Computed values

1. Ge0.619Ti0.381O2 (P4_2/mnm), random mixed crystal: DFT-HSE06 calculated electronic band gap 3.49 eV
2. Ag3BiO3 (I4_1), Bi antisite on the Ag site, site 8b at 0.03 0.59 0.12: r2SCAN with HSE06 band edges (remark: further charges may be stable) 0–0 transition energy for hole capture starting from charge state 0 1.73 eV, reorganisation energy λ for hole capture by a centre of charge 0 0.98 eV, average phonon energy for hole capture in charge state 0 17 meV, classical activation barrier to radiationless hole capture at a centre of charge 0 0.14 eV, emission peak energy for radiative hole capture in charge state 0 0.75 eV, photoluminescence linewidth at 300 K for recombination of a valence-band hole with the defect in charge state 0 0.54 eV
3. alpha-YPS(010) surface, terminated by O (out of 3 O) over O, 2 O (out of 3 O) and Si, from the bulk band edges: DFT-r2SCAN ionization energy 7.57 eV
4. CoPt0.25Sn0.75F6 (R-3), random mixed crystal: r2SCAN+U ⟨dNN(Pt–F)⟩ 1.95 Å, ⟨dNN(Sn–F)⟩ 1.97 Å
5. diamond cubic elemental silicon (Fd-3m), C-C pair (C(Si)–C(Si)): DFT-HSE06 (remark: another spin is within 0.1 eV) spin magnetic moment in the 0 charge state 0 Bohr magnetons
6. černýite (copper cadmium tin sulphide), substitutional Li on the Cd site, in the growth that favours it most: r2SCAN with HSE06 band edges formation energy with the Fermi level at midgap 0.31 eV
7. RhPt4 (I4/m), (110) surface, ending in half a plane of Rh over Pt: DFT-r2SCAN μ_loc (topmost Rh atoms) 0.91 Bohr magnetons, μ_loc (topmost Pt atoms) 0.22 Bohr magnetons
8. WMoS4 (Cmm2), N on S's site, site 4e at 0 0.38 0.83: r2SCAN+rVV10 with HSE06 band edges transition level ε(-1/0) measured from the VBM 0.10 eV, transition level ε(-1/0) measured down from the CBM 1.43 eV
9. AgAsMgO4 (I-4), substitutional Si on the As site, in equilibrium with the phases into which the crystal would decompose: r2SCAN with HSE06 band edges (remark: further charges may be stable) formation energy (charge +1, Fermi level at VBM) 1.97 eV, formation energy (charge 0, Fermi level at VBM) 1.19 eV, formation energy (charge -1, Fermi level at VBM) 3.24 eV
10. dipotassium fluorophosphate(001) surface (Pnma), terminated by O (out of OF) over F (out of OF), K, P, 2 O, K, K, 2 O, P, K, OF, OF and K: DFT-r2SCAN occupied surface-state energy relative to the VBM 0.61 eV, energy of the lowest unoccupied surface state below the CBM 0.23 eV, isotropic surface stress f (tensile positive) -0.4 N/m
11. 2H-moly disulfide (P6_3/mmc), substitutional I on the S site: r2SCAN+rVV10 with HSE06 band edges 0–0 transition energy for hole capture starting from charge state 0 1.04 eV, reorganisation energy λ for hole capture by a centre of charge 0 0.05 eV, emission peak energy for radiative hole capture in charge state 0 0.99 eV, photoluminescence linewidth at 300 K for recombination of a valence-band hole with the defect in charge state 0 0.12 eV
12. SrZrF6 (Cmme), O on F's site, site 8m at 0 0.08 0.15: r2SCAN with HSE06 band edges PL FWHM (300 K, electron capture, initial charge 0) 0.87 eV